{"formula": "bare Pt(111)", "case": "one impact of a neutral 6.8 eV Xe atom, incident at 45° from the normal, on a line that passes 1.53 Å from Pt at the top and 1.54 Å from Pt at the top, slab at 0 K, at the moment of the greatest force on the projectile", "xc": "RPBE on r²SCAN geometries", "remark": "not checked against measurements; one trajectory, not a mean", "potential energy referenced to the undisturbed surface and a distant projectile [eV]": 3.25}
{"formula": "pristine tungsten (110) surface", "case": "one impact of a neutral 25 eV Cl atom, incident perpendicular to a 0 K slab, targeted 0.1 Å from the uppermost W atom, undeflected path passing 0.10 Å from a top W atom and 1.48 Å from one 2.1 Å below the top, at the instant of peak force on the projectile", "xc": "r2SCAN", "remark": "not checked against measurements; one trajectory, not a mean", "potential energy referenced to the undisturbed surface and a distant projectile [eV]": 21.59}
{"formula": "uncovered (-111) face of HfO2 in the monoclinic phase", "case": "one impact of a neutral 5 eV H atom, incident along the normal, aimed at a point 0.1 Å from the highest Hf atom, on a line that passes 1.69 Å from O at the top and 0.10 Å from Hf 0.9 Å below the top, slab at 0 K, at the moment of the greatest force on the projectile", "xc": "r²SCAN+rVV10 on r²SCAN geometries", "remark": "not checked against measurements; one trajectory, not a mean", "potential energy referenced to the undisturbed surface and a distant projectile [eV]": 4.88}